Q: What does vdW-DF-cx give for substitutional Zr on the La site (site 1 of 2) in CaLa5S8 (I-4) (1 in 10)?
A: The substitution energy is 2.22 eV.

Task: estimate the r2SCAN result for substitutional Ni on the Sn site in ζ′-Au5Sn (1 in 4) (remark: doubtful).
Answer: substitution energy 0.81 eV

Q: What does PBEsol give for a (10-11) film of AgPt (about 9 Å thick ({20-21} on the underlying hexagonal axes))?
A: The work function is 4.78 eV.

Task: estimate the r2SCAN+SOC result for a neutral Zr monovacancy in Ga3PtZr2 (P63/mmc) (36-atom cell).
Answer: density of states within about 0.4 eV of the Fermi level 0.655 states/eV per atom

Task: estimate the HSE06 result for a neutral Se monovacancy (next to 3 In and 1 Sb) in AgIn4SbSe8 (R3m) (28-atom cell, from the pure elements) (remark: doubtful: it includes the strain energy of another functional's geometry).
Answer: formation energy 1.17 eV

Task: estimate the PBEsol result for NbO4V (P2/c).
Answer: volume 10.6 Å³ per atom

Task: estimate the PBEsol result for Fe2O6Y (P-31m) (remark: doubtful: so small a gap may close between the k-points).
Answer: calculated band gap 0.05 eV

Q: What does HSE06 give for the BaBi5 (100) surface (Immm) (7.6 Å film) (remark: doubtful: the cell's symmetry or starting geometry may have kept it from a lower structure)?
A: The work function is 3.91 eV.

Task: estimate the WC result for AgCu2LiSe4Zr (P-42m) (remark: doubtful: it includes the strain energy of another functional's geometry).
Answer: energy of mixing from LiAg3ZrSe4 and LiCu3ZrSe4 in the P-43m structure -18.20 meV/atom

Q: What does HSE06 give for CdCs2Pb (Cm)?
A: The lattice constant a is 17.99 Å, the lattice constant b is 14.33 Å and the lattice constant c is 12.20 Å.

Q: What does r2SCAN give for In3Ga5P2As6 (P1)?
A: The lattice constant a is 4.080 Å, the lattice constant b is 9.146 Å and the lattice constant c is 10.83 Å.

Q: What does r2SCAN give for Si substituting for P (site 4 of 6) in AlB2P3 (P3m1) (1 in 18)?
A: The substitution energy is 2.01 eV.

Task: estimate the HSE06 result for the AuCl2K (010) surface (C2/m) (14.8 Å film).
Answer: surface energy 0.10 J/m²

Q: What does optPBE-vdW give for a neutral Bi vacancy in NaSc2BiO6 (R3) (40-atom cell, from the pure elements) (remark: doubtful: it includes the strain energy of another functional's geometry)?
A: The formation energy is 9.23 eV.

Q: What does WC give for the (110) surface of Ga3PAs2 (C2221) (15.9 Å film)?
A: The electron affinity is 3.96 eV.

Task: estimate the HSE06 result for AuPSr (Cmc21).
Answer: calculated smallest direct gap 0.730 eV

Task: estimate the LDA result for the (110) surface of Cs2RbFeF6 (Fm-3m) (6.5 Å film).
Answer: ionization potential 5.15 eV

Task: estimate the HSE06 result for the O4SiTi (001) surface (P-421m) (5.7 Å film).
Answer: electron affinity 4.35 eV

Task: estimate the r2SCAN+SOC result for the (010) surface of SrPt2InSb (P21/m) (6.8 Å film).
Answer: surface energy 0.90 J/m²

Task: estimate the r2SCAN result for CaGa2Ge (P4/mmm).
Answer: lattice constant a 4.242 Å, lattice constant c 4.456 Å, density 5.223 g/cm³, mean distance to the nearest neighbour 2.999 Å and mean distance from Ge to its 12 nearest neighbours 3.050 Å

Q: What does MACE-MPA-0+D3(BJ) (machine-learned potential) give for substitutional Cl on the Se site (site 2 of 5) in Al4Ga4Se5Te3 (P3m1) (1 in 20)?
A: The substitution energy is 0.00 eV.

Task: estimate the r2SCAN result for I substituting for Te (site 1 of 5) in Mg2Cd4SeTe5 (P3m1) (1 in 15).
Answer: lattice constant a 4.608 Å, lattice constant c 22.35 Å, mean distance from the doped site to its 4 nearest neighbours 3.075 Å and change in volume per atom 1.984 %

Task: estimate the PBEsol result for GeS4Sr2 (Fddd).
Answer: volume 27.2 Å³ per atom

Task: estimate the r2SCAN result for AlO3Si (P-31m).
Answer: shear modulus (Hill average) 97.00 GPa, Young's modulus (Hill average) 243.9 GPa, elastic constant C11 386.6 GPa, elastic constant C12 99.74 GPa, elastic constant C13 76.31 GPa and elastic constant C33 260.5 GPa